Simulation summary

Task: estimate the PBEsol result for Zn3GeO4 (Cm) (at 6 GPa).
Answer: atomic volume 12 Å³/atom